[optB86b-vdW] a parallel bilayer of MoSi2N4 sliding from AbBcBbA BcCaCcB to AbBcBbA CaAbAaC stacking, at -2% biaxial strain, sites lettered from the bottom, anions in capitals (remark: not checked against measurements; this method probably binds layers somewhat too strongly): energy per unit area required to separate the layers = 26.83 meV/Å², sliding barrier ΔE = 9.79 meV per unit cell, barrier height per unit area along the sliding path = 1.397 meV/Å²
[r²SCAN+rVV10//rev-vdW-DF2] Pt(CH₃)₂(cod)* → Pt(CH₃)₂* + cod* over the Pt(111) slab, cod: 1,5-cyclooctadiene (remark: this method puts whole depositions too far uphill): reaction energy with each species adsorbed separately = -0.60 eV
[r²SCAN+rVV10] α-MoO₃(010) following HF adsorption on the bare surface to θ = 10.8 nm⁻², 1.29 nm^2 surface supercell (remark: a rebuilt layer, which a real surface needn't reach; from a provisional projection; the slab may be too thin): average Mo-O back-bond ICOHP before surface modification (bonds that stay intact, surface Mo that receives 1 added F) = -5.58 eV, bond-averaged ICOHP for intact back bonds from surface Mo with 1 added F to neighboring O, after modification = -6.74 eV
[HISS] Si, Siᵢ-Sb_Si associate, net magnetization 1 μB (q = +2), 0 μB (q = +1) (remark: it has rearranged away from the named sites; the pair isn't bound at some charges; from an extrapolated curve; such barriers missed their lab check, and real ones can be far lower): hole capture barrier E_b (classical, CCD, initial charge state q = +1) = 0.07 eV